DFT results

1. Na at an Ta site in a-Ta39Al14N47, mean value over the sites sampled: r2SCAN (remark: not checked against measurements; a learned potential made the glass; only 2 sites gave a value; sites were chosen for an easy hop of the host's atom) E_bind to an adjacent Ta vacancy (> 0 for attraction) -0.70 eV, migration energy for exchange with a neighbouring Ta vacancy 0.53 eV, difference in vacancy-mediated diffusion activation energy from Ta self-diffusion, taken as barrier difference less vacancy binding energy -0.33 eV
2. Li at an Ta site in a-Cu50Ta50, mean value over the sites sampled: RPBE on r2SCAN geometries (remark: not checked against measurements; a learned potential made the glass; only 1 site gave a value; sites were chosen for an easy hop of the host's atom) E_bind to an adjacent Ta vacancy (> 0 for attraction) 0.39 eV
3. P at an Ta site in a-Ni50Ta50, mean value over the sites sampled: RPBE on r2SCAN geometries (remark: not checked against measurements; a learned potential made the glass; only 1 site gave a value; sites were chosen for an easy hop of the host's atom) E_bind to an adjacent Ta vacancy (> 0 for attraction) 0.01 eV
4. Cu at an Ta site in a-Ta50Si20N30, mean value over the sites sampled: r2SCAN (remark: not checked against measurements; a learned potential made the glass; only 1 site gave a value; sites were chosen for an easy hop of the host's atom) E_bind to an adjacent Ta vacancy (> 0 for attraction) -0.44 eV
5. Pt on Ta's site in amorphous Ru37Ta37N26, mean over sites: RPBE on r2SCAN geometries (remark: not checked against measurements; a learned potential made the glass; only 2 sites gave a value; sites were chosen for an easy hop of the host's atom) E_bind to an adjacent Ta vacancy (> 0 for attraction) -0.19 eV, migration energy for exchange with a neighbouring Ta vacancy 0.67 eV, difference in vacancy-mediated diffusion activation energy from Ta self-diffusion, taken as barrier difference less vacancy binding energy -0.64 eV
6. Bi at an Ta site in a-Cu50Ta50, mean value over the sites sampled: RPBE on r2SCAN geometries (remark: not checked against measurements; a learned potential made the glass; only 2 sites gave a value; sites were chosen for an easy hop of the host's atom) E_bind to an adjacent Ta vacancy (> 0 for attraction) 0.65 eV
7. Be on Ta's site in amorphous Ta4N5, mean over sites: r2SCAN (remark: not checked against measurements; a learned potential made the glass; some hops differ from the host atom's; only 1 site gave a value; sites were chosen for an easy hop of the host's atom) E_bind to an adjacent Ta vacancy (> 0 for attraction) 0.23 eV
8. Sb at an Ta site in a-TaB2, mean value over the sites sampled: RPBE on r2SCAN geometries (remark: not checked against measurements; a learned potential made the glass; sites were chosen for an easy hop of the host's atom) E_bind to an adjacent Ta vacancy (> 0 for attraction) 0.54 eV